Calculated properties

- Rb2AsPS4 in P1: optPBE-vdW RbAsS2–RbPS2 mixing energy (Cc endmembers as reference) -3.234 meV/atom